DFT results

[RPBE on r2SCAN geometries] ZrC (space group Fm-3m), Pt impurity, chemical potentials bounded by the elemental phases or spontaneous vacancy formation, competing compounds not considered (remark: the same calculation in r2SCAN missed its lab check; this route is in doubt): equilibrium Ea for Zr-vacancy-assisted diffusion from the ground-state site, Zr-rich = 11.01 eV, C-rich equilibrium activation enthalpy of diffusion via V_Zr, with its most stable site as the zero of energy = 8.57 eV
[RPBE on r2SCAN geometries] ZrSi2 (space group Cmcm), Co impurity, chemical potentials bounded by the elemental phases or spontaneous vacancy formation, competing compounds not considered (remark: the same calculation in r2SCAN missed its lab check): equilibrium Ea for Zr-vacancy-assisted diffusion from the ground-state site, Zr-rich = 9.61 eV, Zr-rich equilibrium activation enthalpy of diffusion via V_Si, with its most stable site as the zero of energy = 2.10 eV, Si-rich equilibrium activation enthalpy of diffusion via V_Zr, with its most stable site as the zero of energy = 6.29 eV, equilibrium Ea for Si-vacancy-assisted diffusion from the ground-state site, Si-rich = 3.76 eV